* amorphous Al2O3 with 7.2 OH per nm², MoCl5 adsorbed on a full inhibitor layer of butanoic acid (bound by nPrCOOH + OH* → C4H7O2* + H2O; 4.5 per nm²), 1.11 nm² cell, gas at 10 Pa: transition-state theory on optB88-vdW//r2SCAN+rVV10 (remark: not checked against measurements; one patch of a glass that a learned potential made; the slab has a lower form; with estimated vibrations) log10(θ) at adsorption-desorption equilibrium for the intact molecule, 400 °C, reactions ignored -7.9
* elementary step C2H2* → 2CH* on Ti5Si3(0001) (Si/Ti-terminated): harmonic transition-state theory on r2SCAN+rVV10//rev-vdW-DF2 (remark: the same calculation in rev-vdW-DF2 missed its lab check on barriers; run without spin, with rev-vdW-DF2's change with spin added; the program warned about an electronic state; the saddle has no imaginary mode on a rigid slab; the barrier may be too low, as DFT didn't follow the whole path) decadic logarithm of the forward rate coefficient in s⁻¹ at 200 °C -5.7, decadic logarithm of the forward rate coefficient in s⁻¹ at 300 °C -2.3, decadic logarithm of the forward rate coefficient in s⁻¹ at 400 °C 0.1, 300 °C reverse rate constant per site at unit coverages, log10(k/s⁻¹) -0.6
* amorphous In-Ga-Zn oxide (In:Ga:Zn = 4:2:3), O atom (bonded to 3 In at 2.08 to 2.09 Å), defect-free, quenched sample 3: LAK on r2SCAN geometries (remark: such values missed their lab check; a learned potential made the glass) C_Q (e²qQ/h) of ¹⁷O 3.68 MHz
* clean (111) facet of Cu, reaction SiH3(NiPr2) → C6H16NSi* + H* (by C-H scission; SiH3(NiPr2) = (diisopropylamino)silane) at a full inhibitor layer of butanethiol (bound by BuSH → C4H9S* + ½ H2; 6.1 per nm²), less one molecule per cell,, A = 1.48 nm² per cell: r2SCAN+rVV10 (remark: not checked against measurements; other bonds change too) energy change of reaction from isolated reactants to adsorbed products 1.30 eV
* amorphous InGaZnO4 of low density (5.53 g/cm³), O atom (bonded to 1 In, 1 Ga and 1 Zn; 2.89 Å from the defect) at interstitial H (charge -1; as H on metal; nearest metals Zn at 1.7 Å, In at 1.9 Å, Ga at 3.1 Å, Ga at 3.4 Å and Zn at 3.4 Å): DFT (r2SCAN) (remark: such values missed their lab check; a learned potential made the glass; usually not the lowest form at this charge) C_Q (e²qQ/h) of ¹⁷O 5.11 MHz, electric field gradient asymmetry parameter 0.53
* B2 LuAu (space group No. 221), geometry optimized at the r²SCAN level: PBEsol + Boltzmann transport with a constant mean free path (remark: the same calculation in r2SCAN missed its lab check) apparent carrier conc. n_Hall at 295 K (from magnitude of avg. RH) 9.15 ×10²² cm⁻³, μH/λ at 295 K (mean free path λ in nm) 0.595 cm² V⁻¹ s⁻¹
* CaF2 (space group No. 225), point defect N_i: DFT (r2SCAN) Q_Bader(N), q = +2 0.58 e, Q_Bader(N), q = +1 0.25 e, Q_Bader(N), q = 0 -0.39 e, Q_Bader(N), q = -1 -0.77 e, Q_Bader(N), q = -2 -1.40 e
* NiSi (space group No. 62), freestanding (010) thin film (t = 1.17 nm), 7-atomic-layer film with current flowing along [100] at 300 K: PBEsol on rescaled r2SCAN geometries (remark: not checked against measurements) ballistic conductance per unit width for a Fermi level shift of -0.2 eV 9.43 G₀/nm, ballistic conductance per unit width for a Fermi level shift of -0.1 eV 9.31 G₀/nm, ballistic conductance per unit width for a Fermi level shift of +0.1 eV 9.41 G₀/nm, ballistic conductance per unit width for a Fermi level shift of +0.2 eV 9.13 G₀/nm